Simulation summary

N on O's site in amorphous InGaZnO4 of low density (4.75 g/cm³), at an O site originally bonded to Ga at 1.83 Å, Ga at 1.85 Å, Zn at 1.90 Å, Fermi level at the conduction band minimum, against ½N2 and ½O2 | DD-PBE0 (remark: a learned potential made the glass; not checked against measurements, and a related check on crystals missed; one site in one model; includes a lasting rearrangement of the glass) | defect formation energy, q = +1 6.90 eV
substitutional P at a site 4.3 Å below the Rh(111) surface | rev-vdW-DF2 (remark: this method missed its lab check on pure metals) | formation energy of substitutional P at the Rh site relative to PH3(g) − 3/2 H2(g) and Rh(s) -0.36 eV
α-quartz SiO2 (P3221), Mg on Si's site next to Sn on Si's site, net spin 1 μB at charge -1 and 0 μB at charge -2, in a metastable form at charge -2 | DFT (r2SCAN) | mass-weighted displacement ΔQ between charge states -1 and -2 4.15 amu^½ Å | largest atom displacement on changing charge state, -1/-2 0.41 Å
the gas-phase dissociation GeHI2⁺ → GeHI⁺ + I | ωB97M-V//ωB97X-D3(BJ) (remark: not checked against measurements) | energy of dissociation at 0 K 2.61 eV
gas-phase reaction WHF3 → WF2 + HF | transition-state theory on CCSD(T)//PBE0-D3(BJ) (remark: not checked against measurements) | log10 k∞ (s⁻¹) at 200 °C -17.2 | log10 k∞ (s⁻¹) at 300 °C -11.9 | log10 k∞ (s⁻¹) at 400 °C -8.1
Si, Cu_{Si}, charge -2, spin 1/2, about Cs symmetry, nucleus: Si with 4 Si at 2.36 to 2.37 Å, 5.72 Å from the atom with the most spin, mean of 2 alike | hybrid DFT (HSE06) (remark: the isotropic part lacks core polarization) | ²⁹Si HFC Axx (principal value of smallest magnitude) -24.7 MHz | intermediate-magnitude principal value of the ²⁹Si hyperfine tensor -25.9 MHz | ²⁹Si A-tensor eigenvalue of greatest magnitude -38.2 MHz
reaction TiCpCl3* → TiCpCl2* + Cl* on Si-terminated C54-TiSi2(111) precovered with 18.4 Si per nm², simulation cell of 1.36 nm² in the surface plane | harmonic transition-state theory on optB88-vdW//rev-vdW-DF2 (remark: the same calculation in rev-vdW-DF2 missed its lab check on clean surfaces' barriers; the surface itself rearranges; the layer rearranges into a lower form than its reference; an adsorbed state may be short-lived; the layer is metastable; only an estimate, as no saddle converged; may be too fast, as any rise to the separated fragments isn't counted; a reactant or product has no intact minimum) | log10 kb (s⁻¹ per site, unit coverages) at 300 °C -2.4
amorphous In-Zn oxide (In:Zn = 2:1), Zn atom (bonded to 4 O at 1.91 to 2.08 Å), defect-free, quenched sample 2 | HSE06 on r²SCAN geometries (remark: such values missed their lab check; a learned potential made the glass; the sign means little, as η is near 1) | ⁶⁷Zn NQCC (C_Q) -16.0 MHz